First-principles data

Task: estimate the HSE12+SOC result for B4 Nb1 Ti2 in Immm, orthorhombic.
Answer: N(E) within ~0.2 eV of E_F 0.202 states/eV per atom

Q: What does hybrid DFT (HSE06) give for the (010) surface of Sr2IrGa2 in C2/m (8.7 Å film)?
A: The N(E) within ~0.2 eV of E_F is 0.584 states/eV per atom.